Computed values

Ba3Si2 (P43212) was studied in LDA, where its harmonic mean of the directional hole effective masses equals 2.431 m₀.

Within PBE+D3(BJ), GeSiBi2Cl2 (Pmm2) is found to have an atomic volume of 30.2 Å^3/atom.

Ru₃Pt (Pm3̄m, no. 221) (lattice parameters set to Fe₃Pt values) was studied in PBEsol, where its density of electronic states g(E) within roughly 0.2 eV on either side of the Fermi level equals 0.853 states/eV per atom and its avg. Fermi velocity v_F equals 6.952 10⁵ m/s.

Co₃PtSi₄ (R3, no. 146) was studied in r2SCAN (remark: doubtful: it includes the strain energy of another functional's geometry), where its heat of formation equals -0.41 eV atom⁻¹.

Within PBEsol, ordered NbMoGe₁.₅Si₂.₅ (Amm2, no. 38) is found to have a density of electronic states g(E) within roughly 0.4 eV on either side of the Fermi level of 0.296 states/eV per atom.

Li2As3 (C2/m) (on the lattice of Li2P3) was studied in PBE, where its mean NN distance equals 2.337 Å and its average distance from the As site to the atoms in its nearest-neighbour shell equals 2.384 Å.

ordered Cd₀.₂Zn₀.₈O (Imm2, no. 44) was studied in PBEsol, where its density equals 5.981 g/cm³, its mean NN distance equals 1.992 Å, its a equals 3.275 Å, its b equals 16.57 Å, its c lattice constant equals 4.646 Å and its mean Cd-site bond distance (CN = 4) equals 2.186 Å.

HfSi₃O₈ (P2/m, no. 10) (lattice parameters set to GeSi₃O₈ values) was studied in PBE0@PBE, where its theoretical energy gap equals 4.35 eV.

Within PW91, NiZnS2 (C2/m) is found to have an avg. Fermi velocity v_F of 2.467 10⁵ m/s.

Within LDA, ordered Na₀.₅Li₀.₅Se (P6̄m2, no. 187) is found to have a heat of formation of -0.84 eV atom⁻¹.

Within PBE, ordered Cs₀.₅Li₀.₅Cl₀.₅Br₀.₅ (R3m, no. 160) (at a pressure of 0.5 GPa) is found to have an a of 4.274 Å, a c lattice constant of 22.89 Å, a density of 3.511 g/cm³, a mean NN distance of 2.969 Å, a shortest center-to-vertex distance in the Br coordination polyhedron of 2.835 Å and a longest Br–neighbour distance in the first coordination sphere of 2.835 Å.

Within PBEsol, BaAlBO₃F₂ (P6̄2c, no. 190) is found to have a heat of formation of -3.22 eV atom⁻¹.

Within WC, PdAuSn8 (C222) (remark: doubtful: it includes the strain energy of another functional's geometry) is found to have a heat of formation of -0.18 eV atom⁻¹.

Within GW (G0W0@PBE), WMo3S5Se3 (Pm) (+6.75% shear strain between [010] and [001]) is found to have a theoretical energy gap of 1.10 eV.

paratellurite (TeO₂) was studied in PET-MAD-S 1.6 (machine-learned potential), where its wavenumber of the lowest-lying optical phonon at the Brillouin zone centre (negative if imaginary) equals 53.53 cm⁻¹.

Within PBE+D3(BJ), Mo₃ReS₄Se₄ (P3m1, no. 156) (at a pressure of 1 GPa) is found to have an atomic volume of 17.9 Å^3/atom.

Within PBEsol, LaTaO₄ (P4̄m2, no. 115) (lattice parameters set to YTaO₄ values) is found to have a harmonic mean of the directional hole effective masses of 1.110 m₀.

NbMoSe₂S₂ (P3m1, no. 156) (ordered, space group P3m1, 10% unlike pairs) was studied in GFN1-xTB (tight binding), where its density of electronic states g(E) within roughly 0.4 eV on either side of the Fermi level equals 0.504 states/eV per atom and its energy relative to the P3m1 ordering with 40% unlike pairs equals 22.29 meV per atom.

WPt₆Al₆ (Cm, no. 8) (under biaxial strain of -2% in the (001) plane) was studied in PBEsol, where its atomic volume equals 15.6 Å^3/atom.

Within PBE, a 2D form of ordered BiAsSe₀.₅TeS₁.₅ is found to have a theoretical energy gap of 0.47 eV.

LiPt (Pm3̄m, no. 221) was studied in r2SCAN, where its density of electronic states g(E) within roughly 0.2 eV on either side of the Fermi level equals 0.334 states/eV per atom.

β-Ge3N4 (P63/m) (started as P63/m) was studied in PET-MAD-S 1.6+D3(BJ) (machine-learned potential), where its energy per atom referenced to the P31c structure equals 0.20 meV per atom.

Within PBEsol, PdPtGeSi (Pm, no. 6) (at a pressure of 2.5 GPa) is found to have an atomic volume of 15.1 Å^3/atom.

Within PBE, SnRuSe₄ (Cmmm, no. 65) is found to have a theoretical energy gap of 0.00 eV.